Simulation summary

hybrid DFT (HSE06) gives W substituting for Mo in A15 Mo3Ge in Pm-3n (4.17% W) a density of states within about 0.4 eV of the Fermi energy of 0.398 states/eV per atom.
DFT (r2SCAN) gives a magnesium atom occupying a lead lattice site (MgPb) in β-lead(IV) oxide in P4$_2$/mnm, #136 (site fraction 1/8) a cell spin magnetic moment of 2.001 μB and a maximum atom-resolved spin moment of 0.289 μB.
PET-OMat-S (machine-learned potential) gives a zirconium atom occupying a niobium lattice site (ZrNb) in NbTaHf in P3m1, #156 (site fraction 1/9) a substitutional energy of 0.24 eV.
AM05 predicts that Bi$_3$Ba$_5$ in P6$_3$/mcm, #193 has a density of states within about 0.4 eV of the Fermi energy of 0.497 states/eV per atom.
PET-OMat-S (machine-learned potential) predicts that a silver atom occupying a silicon lattice site (AgSi) in Nb$_3$Si$_2$ in P4/mbm, #127 (site fraction 1/12) has a substitutional energy of 2.25 eV.
HSEsol gives AlAg$_2$Ti$_3$ in P4/mmm, #123 a net magnetization of 0.52 μB per atom.
rVV10 predicts that a sheet of SnSb$_3$Te$_6$ in Cm, #8 (2 layers thick) has an electron work function of 5.09 eV.
MACE-MPA-0 (machine-learned potential) gives the (001) surface of Ba3GeO in Pnma (14.9 Å film) a γ$_{surf}$ of 0.35 J/m².